Calculated properties

a test of r²SCAN+U's magnetic order (no splitting calculated) run on nickel manganese oxide NiMnO3 in Pnna (remark: not an altermagnet) finished: HSE06-calculated average altermagnetic (AM) splitting of opposite-spin bands = 0.000 eV
a test of r²SCAN's magnetic order (no splitting calculated) run on iron monoselenide in P4_2/mnm finished: HSE06-calculated average altermagnetic (AM) splitting of opposite-spin bands = 0.000 eV
HSE06 hybrid DFT run on CoBr2 in Pnma finished: HSE06-calculated average altermagnetic (AM) splitting of opposite-spin bands = 0.024 eV
HSE06 hybrid DFT run on CuFe2O2F4 in P4_2/mnm finished: HSE06-calculated average altermagnetic (AM) splitting of opposite-spin bands = 0.094 eV
HSE06 hybrid DFT run on dibarium ferrite in Ama2 finished: HSE06-calculated average altermagnetic (AM) splitting of opposite-spin bands = 0.021 eV
HSE06 hybrid DFT run on vanadium(IV) oxide in Cmcm finished: HSE06-calculated average altermagnetic (AM) splitting of opposite-spin bands = 0.011 eV
a test of r²SCAN's magnetic order (no splitting calculated) run on KMnMoO4F in Pna21 (remark: not an altermagnet) finished: HSE06-calculated average altermagnetic (AM) splitting of opposite-spin bands = 0.000 eV
a study of an altermagnet's splitting in HSE06 (with r²SCAN+U's k-mesh correction) run on iron(III) titanate in Cc (remark: from a coarse k-mesh) finished: HSE06-calculated average altermagnetic (AM) splitting of opposite-spin bands = 0.059 eV